1. O vacancy in the vicinity of the a-InGaZnO$_4$/a-Al$_2$O$_3$ interface, distance to interface 1 = 1.2 Å, in a-Al$_2$O$_3$, nearest neighbors 2 × Al, 1 × Ga: HISS (remark: one site in one model; shallow levels aren't counted; includes a wider rearrangement of the stack; a lower structure may be missing) charge state stable throughout the band gap of amorphous InGaZnO$_4$ 2 e
2. Si replacing Ga, with added H, close to the interface of the a-SiO$_2$/a-InGaZnO$_4$ heterostructure, model no. 2, at a depth of 4.2 Å in amorphous InGaZnO$_4$ from interface 1: HISS (remark: one site in one model; shallow levels aren't counted) charge state stable throughout the band gap of amorphous InGaZnO$_4$ 2 e
3. H_i near the a-HfO$_2$/a-InGaZnO$_4$ interface, 1.3 Å from interface 1 in a-HfO$_2$, bonded to 1 O for q = +1 and to 2 Hf for q = -1: HISS (remark: one site in one model; shallow levels aren't counted) charge state stable throughout the band gap of amorphous InGaZnO$_4$ 1 e